Computed values

With PBE0-D3(BJ)//ωB97X-D3(BJ), we obtain for the gas-phase dissociative ionization e⁻ + SiCpMe → SiCp + CH3⁺ + 2 e⁻ (remark: not checked against measurements) a thermochemical threshold energy at 0 K of 12.83 eV.
Calculations on RuO adsorbed on Ru(0001) precovered with 13.8 Zn per nm² (1.02 nm² cell) with RPBE//rev-vdW-DF2 (remark: the same calculation in rev-vdW-DF2 missed its lab check on clean surfaces) yield a formation energy (against Ru(s), H2O(g) and H2(g)) of 0.34 eV and a change in adsorption energy from the clean surface (positive if weaker) of -0.87 eV.
With DFT (PBEsol), we obtain for the band of the Si-H stretch of SiH bonded to three Si (the lower in wavenumber of 2 such; 2 modes per cell) at the reacting site after the step Si-H* + Hf(NEtMe)4 → Si-Hf(NEtMe)3* + HNEtMe on Si(111) with a full monolayer of H in on-top sites (A$_{cell}$ = 1.2 nm²) (remark: the product may have lower forms) a mean length of the stretching bonds of 1.512 Å.
Calculations on a Ga dangling bond (backed by three N) near the interface of SiO2 on the polar faces of GaN (0.7 Å into the GaN from interface 1, the Ga face, (0001), of GaN against SiO2, total charge 0, reaction: among the atoms of Ga• + HCl, a step that breaks O-H and forms Ga-Cl) with r²SCAN + harmonic transition-state theory (remark: one path at one site in one model; a more direct path may be much lower; a doubtful saddle; no saddle lies above both ends; only H's modes are counted; no tunnelling; not checked against measurements) yield a kinetic isotope effect on the forward rate, hydrogen over deuterium (at 125 °C) of 3.8 and a kinetic isotope effect on the forward rate, hydrogen over deuterium (at 400 °C) of 1.8.
Calculations on the reaction HfCl4 → HfCl3* + Cl* at a full inhibitor layer of pentanenitrile (bound by BuCN → C5H8N* + ½ H2; 2.7 per nm²) on clean (110) facet of W (slab cell with a surface area of 1.48 nm²) with r²SCAN+rVV10 yield a reacting Hf-Cl distance at the transition state of 2.66 Å and a reacting Cl-W distance at the transition state of 3.11 Å.
With transition-state theory on HSE06-D3(BJ)//r²SCAN+rVV10, we obtain for Mo(C6H6)2 adsorbed on a full inhibitor layer of acetic acid (bound by AcOH + OH* → C2H3O2* + H2O; 3.4 per nm²), less one molecule per cell, on amorphous SiO2 with 4.1 OH per nm² (1.45 nm² cell) (remark: not checked against measurements; a structure isn't fully relaxed; one patch of a glass that a learned potential made; the slab has a lower form; with estimated vibrations) a Arrhenius activation energy of molecular desorption (250 °C) of 0.46 eV, a log10 of the rate constant of molecular desorption in s⁻¹ (150 °C) of 10.9, a log10 of the rate constant of molecular desorption in s⁻¹ (250 °C) of 12.0 and a log10 of the rate constant of molecular desorption in s⁻¹ (350 °C) of 12.7.
Calculations on the reaction Co(Me-amd)2* → Co(CH3NC(CH3)NCH2)(Me-amd)* + H* on Co/Si-terminated CoSi(100) precovered with 6.4 Cl per nm² (1.56 nm² cell, Me-amd: N,N'-dimethylacetamidinate) with harmonic transition-state theory on RPBE//rev-vdW-DF2 (remark: may be too fast, as any rise to the separated fragments isn't counted; the reactant is unbound in this method, so this means little) yield a log10 of the forward rate constant in s⁻¹ (200 °C) of 5.2, a log10 of the forward rate constant in s⁻¹ (300 °C) of 6.6 and a log10 of the forward rate constant in s⁻¹ (400 °C) of 7.7.
With scalar-relativistic r²SCAN, we obtain for a two-atom system of uncharged Sr and Pt in free space (lowest state identified, spin-unrestricted SCF) a net number of unpaired spins (1.5 Å apart) of 0.00, a net number of unpaired spins (1.6 Å apart) of 0.00, a net number of unpaired spins (1.8 Å apart) of 0.00, a net number of unpaired spins (2 Å apart) of 0.00 and a net number of unpaired spins (2.2 Å apart) of 0.00.
With r2SCAN meta-GGA, we obtain for B1 lutetium monosulfide (remark: not checked against measurements) a share of the projected density of states at the Fermi level (Lu s orbitals) of 3 %, a share of the projected density of states at the Fermi level (Lu p orbitals) of 1 %, a share of the projected density of states at the Fermi level (Lu d orbitals) of 80 %, a share of the projected density of states at the Fermi level (S s orbitals) of 1 %, a share of the projected density of states at the Fermi level (S p orbitals) of 9 % and a share of the projected density of states at the Fermi level (S d orbitals) of 5 %.
With ωB97M-V//ωB97X-D3(BJ), we obtain for the gas-phase dissociative ionization e⁻ + ReMe → Re + CH3⁺ + 2 e⁻ (remark: not checked against measurements) a thermochemical threshold energy at 0 K of 11.78 eV.
With DD-RSH-CAM, we obtain for Sb on Ta's site in B-Ta2O5 in C2/c a distance from the Sb atom to its nearest neighbour, O (charge +2) of 1.86 Å, a displacement of the Sb atom from the lattice site (charge +2) of 0.21 Å, a distance from the Sb atom to its nearest neighbour, O (charge +1) of 1.92 Å, a displacement of the Sb atom from the lattice site (charge +1) of 0.20 Å, a distance from the Sb atom to its nearest neighbour, O (charge 0) of 1.89 Å and a displacement of the Sb atom from the lattice site (charge 0) of 0.10 Å.
With HSE06 hybrid DFT, we obtain for a stack of monoclinic ZrO2(010) between TiN(001) electrodes (at interface 1) (remark: one small model of the interface; this method failed its lab check) an electron barrier from the Fermi level to the oxide's CBM of 0.57 eV.
With r²SCAN + Boltzmann transport with a constant mean free path, we obtain for intermetallic YZnSn$_{2}$ in P4/nmm (DFT-r2SCAN optimised crystal structure) (remark: this method missed its lab check) an ordinary weak-field Hall coefficient at 295 K (negative if electron-like) (field along a) of 3.90 ×10⁻¹⁰ m³/C, an ordinary weak-field Hall coefficient at 295 K (negative if electron-like) (field along c) of 2.29 ×10⁻¹⁰ m³/C and an ordinary weak-field Hall coefficient at 295 K (negative if electron-like) (averaged over directions) of 3.36 ×10⁻¹⁰ m³/C.
Calculations on Ga on Zn's site in wurtzite ZnO in P63mc (charge +1, atom: O with 1 Ga at 1.87 Å and 3 Zn at 2.03 to 2.04 Å, 1.9 Å from the defect) with HSE06 ΔSCF on r²SCAN geometries (remark: such values missed their lab check) yield a core-level O 1s binding-energy shift (relative to the perfect crystal) of 1.09 eV.
Calculations on the reaction ZnEt2 → ZnEt* + Et* (ZnEt2 = diethylzinc) on pristine TiN(100) (slab cell with a surface area of 1.16 nm²) with rev-vdW-DF2//r²SCAN+rVV10 (remark: not checked against measurements) yield a reaction energy (from the separated reactants to the adsorbed products) of -0.25 eV.
With ωB97X-D3(BJ), we obtain for gaseous WOCl4(AsH3)⁻ (doublet, anion of: (arsine)tetrachlorooxotungsten) a Hirshfeld charge on the W atom of 0.42 e, a Hirshfeld charge on the O atom of -0.32 e, a Hirshfeld charge on each Cl atom of -0.29 e, a Hirshfeld charge on the arsine ligand of 0.05 e, a Hirshfeld spin population on the W atom of 0.82 and a Hirshfeld spin population on the O atom of -0.04.